Computed values

the study of adsorption in HSE06+D4 (starting from r2SCAN's structures) predicts that the (001) face of Sm$_{2}$ZrS$_{5}$ (space group Pnma) has a ΔE$_{ads}$(CO) at the HSE06-D4 level of -0.54 eV. the study of adsorption in HSE06+D4 (starting from r2SCAN+rVV10's structures) gives the (101) surface of PrScS3 (space group Pnma) a ΔE$_{ads}$(CO) at the HSE06-D4 level of -0.59 eV. the study of adsorption in HSE06+D4 (starting from r2SCAN+rVV10's structures) predicts that the (010) surface of Be2SnSiP4 (space group Pmn21) (slab: large) has a ΔE$_{ads}$(CO) at the HSE06-D4 level of -0.73 eV. the study of adsorption in HSE06+D4 (starting from r2SCAN's structures) predicts that the (001) face of TlScHfSe$_{4}$ (space group Pnma) has a ΔE$_{ads}$(CO) at the HSE06-D4 level of -0.63 eV. the study of adsorption in HSE06+D4 (starting from r2SCAN's structures) gives the (001) face of LiMg$_{14}$Ni$_{4}$TcO$_{20}$ (space group P2$_{1}$/m) a ΔE$_{ads}$(CO) at the HSE06-D4 level of -1.36 eV, a ΔE$_{ads}$(H$_{2}$O) at the HSE06-D4 level of -0.69 eV and a HSE06+D4 adsorption energy difference (CO minus H$_{2}$O) of -0.67 eV. the study of adsorption in HSE06+D4 (starting from r2SCAN's structures) predicts that the (010) surface of CuNiVO4 (space group Cmcm) has a ΔE$_{ads}$(CO) at the HSE06-D4 level of -0.75 eV, a ΔE$_{ads}$(H$_{2}$O) at the HSE06-D4 level of -0.96 eV and a HSE06+D4 adsorption energy difference (CO minus H$_{2}$O) of 0.20 eV. the study of adsorption in HSE06+D4 (starting from r2SCAN's structures) predicts that the (010) face of Ag$_{2}$HgSiSeS$_{3}$ (space group Cm) has a ΔE$_{ads}$(CO) at the HSE06-D4 level of -0.48 eV.